{"formula": "barium fluoride (BaF2)", "sg": "#225", "case": "fluorite structure, uniaxial tension along [111], all other stress components relaxed", "xc": "r2SCAN", "separation of the barium–fluorine neighbours most extended by the load at 0% applied tensile strain [Å]": 2.682, "separation of the barium–fluorine neighbours most extended by the load at 1% applied tensile strain [Å]": 2.700, "separation of the barium–fluorine neighbours most extended by the load at 2.5% applied tensile strain [Å]": 2.728, "separation of the barium–fluorine neighbours most extended by the load at 5% applied tensile strain [Å]": 2.781, "separation of the barium–fluorine neighbours most extended by the load at 7.5% applied tensile strain [Å]": 2.842, "separation of the barium–fluorine neighbours most extended by the load at 10% applied tensile strain [Å]": 2.911}